DFT results

Task: estimate the r²SCAN+rVV10 result for ordered InSb0.125As0.875 (#216) (evaluated at temperature T = 600 K).
Answer: frequency below which heat is carried (50%) 29 cm-1 and frequency below which heat is carried (90%) 76 cm-1

Q: What does r²SCAN give for MnGa2S4 (I-4) (at 300 K)?
A: The frequency below which heat is carried (50%) is 49 cm-1 and the frequency below which heat is carried (90%) is 83 cm-1.

Task: estimate the r²SCAN+rVV10 result for BaP3 (P21/c) (at 300 K).
Answer: frequency below which heat is carried (50%) 40 cm-1 and frequency below which heat is carried (90%) 95 cm-1

Q: What does r²SCAN+rVV10 give for SmSI (#166) (evaluated at temperature T = 600 K)?
A: The frequency below which heat is carried (50%) is 36 cm-1 and the frequency below which heat is carried (90%) is 95 cm-1.

Task: estimate the r²SCAN result for Cu2ZnSnS4 (P-42m) (at 300 K).
Answer: frequency below which heat is carried (50%) 40 cm-1 and frequency below which heat is carried (90%) 84 cm-1

Q: What does r²SCAN give for Al2AsP (P-4m2) (at 300 K)?
A: The frequency below which heat is carried (50%) is 73 cm-1 and the frequency below which heat is carried (90%) is 158 cm-1.

Task: estimate the r²SCAN result for Zn5Al2S8 (#119) (evaluated at temperature T = 600 K).
Answer: frequency below which heat is carried (50%) 45 cm-1 and frequency below which heat is carried (90%) 88 cm-1

Q: What does r²SCAN give for Ca5Ga6O14 (Cmc21) (at 300 K)?
A: The frequency below which heat is carried (50%) is 48 cm-1 and the frequency below which heat is carried (90%) is 166 cm-1.